DFT results

- MgHf2O5 in Cmcm, ε_[001] = +2.25%, uniaxial: GGA-PBEsol lattice constant a 3.920 Å, lattice constant b 10.20 Å, lattice constant c 10.59 Å, density 7.233 g/cm³, mean distance to the nearest neighbour 2.010 Å, shortest distance from Mg to its first shell of neighbours 2.011 Å
- WMo2N3 in Cmc21, (001) biaxial strain, ε = +1.5%: r²SCAN lattice constant a 2.887 Å, lattice constant b 15.04 Å, lattice constant c 5.669 Å, density 11.28 g/cm³, mean distance to the nearest neighbour 2.174 Å, shortest distance from Mo to its first shell of neighbours 2.182 Å
- ZrN in P63/mmc, relaxed from the NiAs structure type: GGA-PBEsol lattice constant a 3.171 Å, lattice constant c 5.644 Å, density 7.112 g/cm³, mean distance to the nearest neighbour 2.311 Å, shortest distance from Zr to another atom 2.311 Å [measured: ZrN (Fm-3m): density 7290 kg/m³, or 7.29 g/cm³ (theoretical, fully dense)]
- Cu2InAl3 in Fmm2: GGA-PBEsol lattice constant a 4.952 Å, lattice constant b 8.749 Å, lattice constant c 8.648 Å, density 5.723 g/cm³, mean distance to the nearest neighbour 2.560 Å